First-principles data

monoclinic Ga₄La₃Ni₂ [C2/m, monoclinic] was studied in r2SCAN meta-GGA, where its E_f equals -0.60 eV/atom. Within r2SCAN meta-GGA, hexagonal Au₂Sn₂Zn₃ [P6₃/mmc, hexagonal] is found to have an E_f of -0.09 eV/atom. cubic F₃FrHg [Pm3̄m, cubic] was studied in r2SCAN meta-GGA, where its E_f equals -2.17 eV/atom. Within r2SCAN+U+rVV10, triclinic F₁₂MnP₂ [P1̄, triclinic] is found to have an E_f of -2.83 eV/atom. Within r2SCAN meta-GGA, rhombohedral K₂Np₃O₁₂Pt [R3̄m, rhombohedral] is found to have an E_f of -2.46 eV/atom. Within r2SCAN meta-GGA, orthorhombic CCr₃Ga [Cmcm, orthorhombic] is found to have an E_f of -0.03 eV/atom. tetragonal Cu₂MgSbSe₄ [I4̄2m, tetragonal] was studied in r2SCAN+rVV10, where its E_f equals -0.44 eV/atom. Within r2SCAN meta-GGA, monoclinic CuFe₂Ni₂ [C2/m, monoclinic] is found to have an E_f of 0.00 eV/atom.